CsRb₂InBr₄ (P2/m, no. 10), under uniaxial strain of +3.6% in the [010] direction by DFT-PBEsol (remark: without LO-TO splitting) -> highest zone-center phonon 102 cm-1
ordered In₀.₅Al₀.₅BN₂ (I4̄, no. 82) by MACE-MPA-0+D3(BJ) (machine-learned potential) (remark: without LO-TO splitting) -> highest zone-center phonon 766 cm-1